Calculated properties

(100)-oriented HfGeS surface in P4/nmm, #129, 3.6 Å film / HSE06 / calculated band gap 0.00 eV
Ti8N4O in P-4m2, #115, neutral N self-interstitial (N_i), 26-atom cell / r²SCAN / largest shift of a host atom 0.041 Å
GaY8P3Se4 in R-3m, #166, neutral vacancy on the P sublattice (V_P), 32-atom cell / r²SCAN / mean outward shift of the defect site's first shell of neighbours 0.046 Å / largest shift of a host atom 0.058 Å
CdGeP2 chalcopyrite, Si at the P position (Si_P), 1 in 16 / r2SCAN+rVV10 / substitution energy 1.56 eV
Mg2ScNi9 in R-3m, Ca substituting for Mg, 1 in 6 / PBEsol / density of states within about 0.4 eV of the Fermi level 1.051 states/eV per atom / spin polarisation near the Fermi level -14.84 % / net spin moment of the cell 4.944 μB / largest spin moment on one atom 0.221 μB
Cr-Pd-Au compound CrPd3Au in C2/c, #15, (001) surface plane, 9.0 Å film / r²SCAN (remark: not the ground state) / density of states within about 0.2 eV of the Fermi level 0.888 states/eV per atom / spin polarisation near the Fermi level 62.56 % / largest spin moment on one atom 3.842 μB
Mn-Fe-Co compound Mn2FeCo in I-4m2, #119 / HSE06 / calculated band gap 0.00 eV
CrAl in P4/nmm, neutral Cr vacancy, 32-atom cell / r²SCAN (remark: doubtful) / spin polarisation near the Fermi level -4.25 % / net spin moment of the cell 2.479 μB / largest spin moment on one atom 2.304 μB
NbPd12Sn3 in P4/mmm / PBEsol / density of states within about 0.4 eV of the Fermi level 0.368 states/eV per atom
HfSnO4 (hafnium tin oxide), (001) thin film, about 10 Å thick (on the ordered crystal's own axes), with S for the outermost O / HSEsol / calculated band gap 1.84 eV
In6P4AsSb in P3m1, #156, neutral Sb antisite on the In site (Sb_In) (site 5 of 6), 36-atom cell / r²SCAN / mean outward shift of the defect site's first shell of neighbours 0.137 Å / largest shift of a host atom 0.178 Å
AgFeO2 in C2/c, (001) surface, 9.9 Å film / HSE06 (remark: doubtful: the run may have ended in a false, metastable or unconverged electronic or spin state) / largest spin moment on one atom 2.562 μB
Ba2IrPtGe (barium iridium platinum germanide) in P4/nmm, #129, neutral vacancy on the Pt sublattice (V_Pt), 30-atom cell / PBEsol / density of states within about 0.4 eV of the Fermi level 0.457 states/eV per atom
Li3CeBiAs (lithium cerium bismuth arsenide) in C2/m, #12 / PET-OMat-S (machine-learned potential) / bulk modulus 40 GPa
Ni5Pt3Si4 (nickel platinum silicide) in I-42m, #121 / PET-OMat-S (machine-learned potential) / bulk modulus 190 GPa
(010)-oriented LiSbS surface in P2_1/m, #11, 10.9 Å film / PBEsol / work function 4.22 eV
IrPd3Al4 in R3 / PBEsol / density of states within about 0.4 eV of the Fermi level 0.387 states/eV per atom
Mg-Fe-Ir compound MgFeIr2 in P4/mmm, #123, neutral Fe antisite on the Ir site (Fe_Ir), 32-atom cell, from the pure elements / MS-B86bl (remark: doubtful: it includes the strain energy of another functional's geometry) / formation energy 0.50 eV
A15 Nb3Ge, Cd at the Nb position (Cd_Nb), 1 in 24 / PET-MAD-S 1.6 (machine-learned potential) / substitution energy 1.29 eV
FrRb2Ag3Sb2 (francium rubidium silver antimonide) in R-3m, #166, neutral interstitial Ar (Ar_i), 32-atom cell / r²SCAN / calculated widest gap near the Fermi level 1.246 eV / calculated gap between filled and empty levels 1.246 eV
Sc3InN4 (scandium indium nitride) in Cmmm, #65, Zr at the Sc position (Zr_Sc) (site 3 of 3), 1 in 12 / HSE06 (remark: doubtful: it includes the strain energy of another functional's geometry) / substitution energy 0.60 eV
Ba-Cu-Al compound BaCu2Al3 in Cmcm, #63, neutral vacancy on the Cu sublattice (V_Cu), 24-atom cell, from the pure elements / HSE06 (remark: doubtful: it includes the strain energy of another functional's geometry) / formation energy 1.55 eV
Ca2LaAg2Ge2 (calcium lanthanum silver germanide), (11-20) thin film, about 11 Å thick (on the ordered crystal's own axes), with Cu for the outermost Ag / PBEsol / mean distance to the nearest neighbour 2.713 Å / height between the outermost atoms 9.526 Å / distance from a replaced site to the nearest atom of the rest of the film 2.413 Å
Ta-Rh-Pt compound TaRh6Pt5 in Cmmm, #65, neutral vacancy on the Pt sublattice (V_Pt) (site 2 of 3), 36-atom cell / r2SCAN+SOC / density of states within about 0.4 eV of the Fermi level 1.079 states/eV per atom
ScAg2Sb in P4/mmm, neutral Ag-on-Sc antisite, 32-atom cell, from the pure elements / r2SCAN+SOC (remark: doubtful: it includes the strain energy of another functional's geometry) / formation energy 2.71 eV
Mn-Al compound MnAl5 in P6_322, #182, neutral vacancy on the Al sublattice (V_Al) (site 1 of 3), 36-atom cell / PBEsol / mean outward shift of the defect site's first shell of neighbours -0.035 Å / largest shift of a host atom 0.174 Å
Mg3Y3Cu2Zn in P31m, Pd substituting for Cu, 1 in 6 / r²SCAN / density of states within about 0.4 eV of the Fermi level 0.715 states/eV per atom
Ti4TaW13 in Cm, far pair / CHGNet 0.3.0 (machine-learned potential) (remark: doubtful: the cells may differ in a second way, such as a distortion that only some of them made, so their differences needn't come from the stated change) / interaction energy of the pair (negative for attraction) 0.118 eV
AlGa7P2Sb6 in Cm, #8, Ge at the Ga position (Ge_Ga) (site 4 of 7), 1 in 21 / r2SCAN+D3(BJ)-ATM (remark: doubtful: it includes the strain energy of another functional's geometry) / substitution energy 1.30 eV
GeSi13C2 in Cm, #8, neutral interstitial O (O_i), 32-atom cell / PBEsol / density of states within about 0.4 eV of the Fermi level 0.123 states/eV per atom
AgBC4N4 in P-43m, #215, W at the Ag position (W_Ag), 1 in 4 / r²SCAN / lattice constant a 5.660 Å / mean distance from the doped site to its 4 nearest neighbours 1.948 Å / change in volume per atom -4.296 %
ZrTeS4 in P2/m, #10, two-dimensional crystal, 3 layers / r2SCAN+rVV10 / ionization energy 6.14 eV